Simulation summary

| Crystal | Symmetry | Case | Functional | Remark | Result |
|---|---|---|---|---|---|
| Ba2TiSnO6 | P4/mmm, No. 123 | -0.5% biaxial strain in the (001) plane | LDA | - | average volume per atom 13.0 A^3/atom |
| SnSi4C5 | P3m1, No. 156 | +1.5% uniaxial strain along [11-20] | PBEsol | - | average volume per atom 11.5 A^3/atom |
| LuIn2Al | P4/mmm, No. 123 | - | PBEsol | doubtful: the k-mesh, or the interpolation on it, may be too coarse | D(E) averaged from about 0.2 eV below to about 0.2 eV above E_F 0.459 states/eV per atom; ⟨v_F⟩ 6.454 10⁵ m/s |
| EuZn2PAs | P3m1, No. 156 | - | revPBE | doubtful | D(E) averaged from about 0.2 eV below to about 0.2 eV above E_F 0.297 states/eV per atom; spin polarisation near the Fermi level 87.07 % |